In5RuY [P4/mmm, No. 123], neutral ruthenium monovacancy (V(Ru)), pure-element reservoirs, 28-atom supercell
functional: PBEsol
formation energy: 0.47 eV

Nb2Ba3LiO9 [P-3m1, No. 164], neutral oxygen monovacancy (V(O)) (next to 1 Li and 1 Nb), pure-element reservoirs, 30-atom supercell
functional: r2SCAN
formation energy: -0.61 eV

AlV4Se8 [F-43m, No. 216], neutral boron in an interstitial position (B(i)), pure-element reservoirs, 26-atom supercell
functional: r2SCAN
remark: doubtful: the cells may be in different spin or electronic states, so their differences needn't come from the stated change
formation energy: 1.66 eV

ordered Cd0.5Zn0.5Te [R3m, No. 160], neutral antisite cadmium on the tellurium sublattice (Cd(Te)) (next to 3 Cd and 1 Zn), 28-atom supercell under -3% (0001) biaxial strain ({111} of the parent cubic lattice), pure-element chemical potentials
functional: LDA
remark: doubtful: it includes the strain energy of another functional's geometry
formation energy: 2.16 eV

HfZr2Pd4As4 [P1], neutral Pd vacancy (site 1 of 4), 33-atom cell, from the pure elements
functional: r2SCAN
formation energy: 1.16 eV

Ga7P3As2Sb2 [P1, No. 1], neutral antimony monovacancy (V(Sb)) (site 2 of 2), pure-element reservoirs, 28-atom supercell
functional: r2SCAN
formation energy: 2.78 eV

Mg6IrBi2 [P31m], neutral Mg vacancy (8-fold site), 27-atom cell, from the pure elements
functional: PBEsol
formation energy: 1.33 eV

ZnLiCl3, neutral chlorine monovacancy (V(Cl)) (2-fold site) in a sheet, pure-element reservoirs, 40-atom supercell
functional: r2SCAN+rVV10
formation energy: 3.99 eV

Hf4Nb2C3N3 [P2/m], neutral Hf vacancy (site 1 of 2), 24-atom cell, from the pure elements
functional: MACE-MPA-0 (machine-learned potential)
formation energy: 4.87 eV

SrCaAg2 [Pmma], neutral Ca vacancy, 32-atom cell, from the pure elements
functional: MACE-MPA-0 (machine-learned potential)
formation energy: 1.71 eV

Al2NiRh [P4/mmm, No. 123], neutral antisite rhodium on the aluminum sublattice (Rh(Al)) (site 1 of 2), pure-element reservoirs, 24-atom supercell
functional: LDA
remark: doubtful: it includes the strain energy of another functional's geometry
formation energy: 1.79 eV

D019 PtCo3, neutral carbon in an interstitial position (C(i)), pure-element reservoirs, 24-atom supercell
functional: HSE06
remark: doubtful: it includes the strain energy of another functional's geometry
formation energy: 0.59 eV

K2NaSbCl6 [R3], neutral Sb-on-Cl antisite (site 1 of 2), 30-atom cell, from the pure elements
functional: LDA
remark: doubtful: it includes the strain energy of another functional's geometry
formation energy: 3.35 eV

Cd3Zn2SSe4 [Cm], neutral Se vacancy (next to 3 Cd and 1 Zn), 30-atom cell, from the pure elements
functional: PET-OMat-S (machine-learned potential)
formation energy: 2.40 eV

gallia [P63/mmc, No. 194], neutral argon in an interstitial position (Ar(i)), 40-atom supercell, O-rich conditions
functional: HSE06
formation energy: 9.14 eV

SnGa2Co2 [P-3m1, No. 164], neutral gallium monovacancy (V(Ga)), pure-element reservoirs, 30-atom supercell
functional: PBEsol
formation energy: 2.34 eV

Sn2Si6C7Ge [R3m, No. 160], neutral carbon monovacancy (V(C)) (site 6 of 7), pure-element reservoirs, 48-atom supercell
functional: r2SCAN+SOC
remark: doubtful: it includes the strain energy of another functional's geometry
formation energy: 3.75 eV

ReSeTe, neutral antisite tellurium on the selenium sublattice (Te(Se)) (site 2 of 2) in a sheet, pure-element reservoirs, 36-atom supercell
functional: r2SCAN+D3(BJ)
remark: doubtful: it includes the strain energy of another functional's geometry
formation energy: 0.56 eV

Zn2NiRh [Fm-3m, No. 225], neutral rhodium monovacancy (V(Rh)), pure-element reservoirs, 32-atom supercell
functional: OFR2
remark: doubtful: it includes the strain energy of another functional's geometry
formation energy: 0.97 eV

GaBP2 [Pm, No. 6], neutral lithium in an interstitial position (Li(i)), pure-element reservoirs, 24-atom supercell
functional: PBEsol+D3(BJ)
remark: doubtful: it includes the strain energy of another functional's geometry
formation energy: 0.45 eV

Al2Ga6N5P3 [Cm, No. 8], neutral gallium self-interstitial (Ga(i)), pure-element reservoirs, 32-atom supercell
functional: PET-OMat-S (machine-learned potential)
formation energy: 3.68 eV

MoAl2 [Cmcm], neutral O interstitial, 36-atom cell, Al-rich
functional: LDA
remark: doubtful: it includes the strain energy of another functional's geometry
formation energy: -1.67 eV

ordered Cd0.5Zn0.5S0.8Se0.2 [Cm, No. 8], neutral sulfur monovacancy (V(S)) (site 4 of 8), pure-element reservoirs, 40-atom supercell
functional: r2SCAN
formation energy: 2.89 eV

Be2H3BO5 [P1, No. 1], neutral oxygen monovacancy (V(O)) (site 2 of 5), pure-element reservoirs, 33-atom supercell
functional: MS2
remark: doubtful: it includes the strain energy of another functional's geometry
formation energy: 6.73 eV